Computed values

1. Heusler Co2FeGe [Fm-3m, #225]: r²SCAN calculated insulating-spin bandgap 0.73 eV
2. Ga2Te3 [Imm2, #44], calculated at 600 K: r2SCAN+rVV10 lattice thermal conductivity κL in the a direction 2.9 W/mK, κL,b 1.4 W/mK, κL along c 1.2 W/mK
3. Y3ONSe2 [C2/m, #12], calculated at 300 K: r²SCAN frequency at 50% cumulative lattice thermal conductivity 66 1/cm, frequency at 90% cumulative lattice thermal conductivity 161 1/cm
4. Ba3Bi2MgO9 [P-3m1, #164]: r²SCAN shortest Bi–O bond length 2.05 Å, shortest Mg–O bond length 2.10 Å, shortest Ba–O bond length 2.94 Å
5. Sr2GeO4 [Pna21, #33]: r²SCAN (remark: signs depend on the cell's orientation) nonlinear optical coefficient d31 0.12 pm/V, nonlinear optical coefficient d32 -0.04 pm/V, nonlinear optical coefficient d33 -0.04 pm/V
6. InPSeS3 [P1, #1]: r2SCAN+rVV10 and r2SCAN maximum longitudinal piezoelectric modulus e 0.24 C/m², longitudinal d_max 7.3 pC/N, largest shear piezoelectric modulus d 19.6 pC/N, abs(dh) 2.3 pC/N, longitudinal g_max 84.7 mV m/N, maximum k_t² 1.5 %
7. BaTb2S4 [Pnma, #62], calculated at 300 K: r2SCAN+rVV10 lattice thermal conductivity along the a axis within a single 100 nm grain 1.5 W/mK, b-axis lattice thermal conductivity of a single 100 nm grain 3.6 W/mK, lattice thermal conductivity κL of an individual 100 nm crystallite along the c axis 1.7 W/mK
8. SrLa2RhO6 [P21/c, #14]: r²SCAN (remark: has imaginary modes; may be too low, without LO-TO splitting) maximum phonon wavenumber 628 1/cm